Within r2SCAN+rVV10 with HSE06 band edges, Mn on Li's site in KLi2AsSe4 (I-42m) (remark: further charges may be stable) is found to have a transition level above valence band (+1/0) of 1.66 eV and a transition level below conduction band (+1/0) of 0.13 eV.

Re on Zr's site in ZrO2 (P42/nmc) was studied in r2SCAN with HSE06 band edges, where its transition level above valence band (+3/+2) equals 2.37 eV, its transition level below conduction band (+3/+2) equals 3.34 eV, its transition level above valence band (+2/+1) equals 2.83 eV, its transition level below conduction band (+2/+1) equals 2.87 eV, its transition level above valence band (+1/0) equals 4.05 eV and its transition level below conduction band (+1/0) equals 1.66 eV.

A F atom occupying a S lattice site (F_S) in iridium(III) sulfide (#60) (multiplicity 4, Wyckoff letter c, fractional position 0, 0.55, 0.25) was studied in HSE06 (remark: further charges may be stable), where its transition level above valence band (+1/0) equals 0.94 eV, its transition level below conduction band (+1/0) equals 0.84 eV, its transition level above valence band (0/-1) equals 1.32 eV and its transition level below conduction band (0/-1) equals 0.46 eV.

A Ga monovacancy (V_Ga) in Zr₂Pt₂GaBi (#122) was studied in HSE06, where its transition level above valence band (-2/-3) equals 0.91 eV and its transition level below conduction band (-2/-3) equals 0.33 eV.

A W atom occupying a La lattice site (W_La) in hexagonal lanthanum oxide was studied in r2SCAN with HSE06 band edges (remark: further charges may be stable), where its transition level above valence band (+3/+2) equals 3.40 eV, its transition level below conduction band (+3/+2) equals 1.89 eV, its transition level above valence band (+2/0) equals 3.68 eV, its transition level below conduction band (+2/0) equals 1.61 eV, its transition level above valence band (0/-1) equals 4.25 eV and its transition level below conduction band (0/-1) equals 1.04 eV.

Within HSE06, a complex of a La atom occupying a Zr lattice site and a La atom occupying a Zr lattice site (La_Zr–La_Zr) in zirconium silicate (#141) is found to have a transition level above valence band (0/-2) of 0.83 eV and a transition level below conduction band (0/-2) of 5.64 eV.

Within r2SCAN, a complex of a vacancy and a vacancy (V_Ge–V_Ge) in germanium is found to have a transition level above valence band (-3/-4) of 0.48 eV.

Within HSE06, a Ba monovacancy (V_Ba) in Ba₂SiSe₄ (#11) (Wyckoff 2e, x = 0.3, y = 0.25, z = 0.58) is found to have a transition level above valence band (0/-2) of 0.91 eV and a transition level below conduction band (0/-2) of 2.34 eV.

Within HSE06, Ag on Sn's site in Ag2SnGeS4 (Pmn21) is found to have a transition level above valence band (-1/-3) of 1.96 eV and a transition level below conduction band (-1/-3) of 0.23 eV.

Within DD-RSH-CAM, interstitial Pt (Ptᵢ) in Pt₂SnS₆ (#12) (remark: further charges may be stable) is found to have a transition level above valence band (+2/+1) of 0.93 eV and a transition level below conduction band (+2/+1) of 1.06 eV.

A N atom occupying a S lattice site (N_S) in AgIn₂AsS₂ (#119) was studied in DD-RSH-CAM (remark: further charges may be stable), where its transition level above valence band (0/-1) equals 0.61 eV and its transition level below conduction band (0/-1) equals 0.38 eV.

Antisite As on the Zn sublattice (As_Zn) in chalcopyrite zinc germanium arsenide was studied in HSE06 (remark: further charges may be stable), where its transition level above valence band (+2/+1) equals 0.19 eV, its transition level below conduction band (+2/+1) equals 0.85 eV, its transition level above valence band (+1/-1) equals 0.97 eV and its transition level below conduction band (+1/-1) equals 0.07 eV.

A Te monovacancy (V_Te) in ruthenium ditelluride (#205) was studied in DD-RSH-CAM, where its transition level above valence band (+2/+1) equals 0.20 eV, its transition level below conduction band (+2/+1) equals 0.39 eV, its transition level above valence band (+1/0) equals 0.42 eV and its transition level below conduction band (+1/0) equals 0.16 eV.

Interstitial Ge (Geᵢ) in Ca₂Ge₃O₈ (#12) was studied in r2SCAN with HSE06 band edges (remark: further charges may be stable), where its transition level above valence band (+1/-2) equals 4.18 eV and its transition level below conduction band (+1/-2) equals 0.88 eV.

A Ti atom occupying an Al lattice site (Ti_Al) in Ba₃AlF₉ (#62) was studied in r2SCAN with HSE06 band edges, where its transition level above valence band (-2/-3) equals 8.49 eV and its transition level below conduction band (-2/-3) equals 0.46 eV.

Within DD-RSH-CAM, a Se monovacancy (V_Se) in Rb₂Pd₃Se₄ (#70) (remark: further charges may be stable) is found to have a transition level above valence band (+1/0) of 0.34 eV and a transition level below conduction band (+1/0) of 1.72 eV.

Within HSE06, Te vacancy in CuInTe2 (I-42d) is found to have a transition level above valence band (0/-1) of 0.87 eV, a transition level below conduction band (0/-1) of 0.16 eV, a transition level above valence band (-1/-2) of 1.01 eV and a transition level below conduction band (-1/-2) of 0.01 eV.

N on Ge's site in SrCa3Ge2 (Pmc21) (site 2b at 0.5 0.15 0.28) was studied in HSE06, where its transition level above valence band (+1/0) equals 0.50 eV and its transition level below conduction band (+1/0) equals 0.32 eV.

A W atom occupying a Nb lattice site (W_Nb) in double perovskite barium indium niobate was studied in r2SCAN with HSE06 band edges, where its transition level above valence band (+1/0) equals 4.14 eV, its transition level below conduction band (+1/0) equals 0.98 eV, its transition level above valence band (0/-1) equals 4.59 eV and its transition level below conduction band (0/-1) equals 0.53 eV.

Within HSE06, a Cd monovacancy (V_Cd) in barium cadmium tantalate (#164) (remark: further charges may be stable) is found to have a transition level above valence band (+4/+2) of 1.15 eV, a transition level below conduction band (+4/+2) of 3.95 eV, a transition level above valence band (+2/-2) of 1.22 eV and a transition level below conduction band (+2/-2) of 3.88 eV.

A Ni atom occupying a Sn lattice site (Ni_Sn) in CdSnSbP (#9) was studied in HSE06, where its transition level above valence band (0/-1) equals 0.05 eV, its transition level below conduction band (0/-1) equals 0.54 eV, its transition level above valence band (-1/-2) equals 0.42 eV and its transition level below conduction band (-1/-2) equals 0.17 eV.

A vanadium atom occupying an Al lattice site in Al₇BN₈ (#8) (at (0.34, 0.24, 0.17) on the 4b Wyckoff position) was studied in r2SCAN with HSE06 band edges, where its transition level above valence band (+2/+1) equals 2.36 eV, its transition level below conduction band (+2/+1) equals 2.72 eV, its transition level above valence band (+1/0) equals 2.65 eV and its transition level below conduction band (+1/0) equals 2.44 eV.

Within r2SCAN+rVV10 with HSE06 band edges, interstitial Cd in CdZnSe2 (P-4m2) (remark: further charges may be stable) is found to have a transition level above valence band (+2/0) of 1.73 eV and a transition level below conduction band (+2/0) of 0.11 eV.

A complex of a Hf atom occupying an Al lattice site and a Sr atom occupying a La lattice site (Hf_Al–Sr_La) in rhombohedral lanthanum aluminate was studied in PBE0, where its transition level above valence band (+2/+1) equals 0.40 eV and its transition level above valence band (+1/0) equals 0.46 eV.

The H interstitial (Hᵢ) in AgScS₂ (#164) was studied in DD-RSH-CAM, where its transition level above valence band (+1/-1) equals 1.57 eV and its transition level below conduction band (+1/-1) equals 0.64 eV.

Interstitial N (Nᵢ) in ordered In₀.₅Al₀.₅N (#122) was studied in r2SCAN with HSE06 band edges (remark: further charges may be stable), where its transition level above valence band (+3/+2) equals 0.18 eV.

S on N's site in spinel Sn3N4 (Fd-3m) was studied in r2SCAN with HSE06 band edges (remark: further charges may be stable), where its transition level above valence band (+1/0) equals 1.63 eV.

Within DD-RSH-CAM, a N monovacancy (V_N) in molybdenum dinitride (#194) is found to have a transition level above valence band (+1/0) of 0.11 eV, a transition level below conduction band (+1/0) of 1.35 eV, a transition level above valence band (0/-1) of 0.42 eV, a transition level below conduction band (0/-1) of 1.05 eV, a transition level above valence band (-1/-2) of 1.18 eV and a transition level below conduction band (-1/-2) of 0.29 eV.

Nb on Ti's site in BaTi2O5 (Pnma) (site 4c at 0.27 0.25 0.9) was studied in r2SCAN with HSE06 band edges, where its transition level above valence band (+1/0) equals 4.00 eV and its transition level below conduction band (+1/0) equals 0.54 eV.

Within HSE06, a Be atom occupying an Al lattice site (Be_Al) in θ-alumina (#12) (4i Wyckoff site with reduced coordinates (0.09, 0, 0.3)) (remark: further charges may be stable) is found to have a transition level above valence band (+1/0) of 0.29 eV and a transition level below conduction band (+1/0) of 6.29 eV.

A Ta monovacancy (V_Ta) in monoclinic lanthanum tantalate was studied in r2SCAN with HSE06 band edges (remark: further charges may be stable), where its transition level above valence band (+3/0) equals 1.38 eV and its transition level below conduction band (+3/0) equals 3.64 eV.

Within HSE06, Ta vacancy in TaPtGa (F-43m) is found to have a transition level above valence band (+1/0) of 0.64 eV, a transition level below conduction band (+1/0) of 0.99 eV, a transition level above valence band (0/-1) of 0.74 eV, a transition level below conduction band (0/-1) of 0.89 eV, a transition level above valence band (-1/-2) of 0.83 eV and a transition level below conduction band (-1/-2) of 0.80 eV.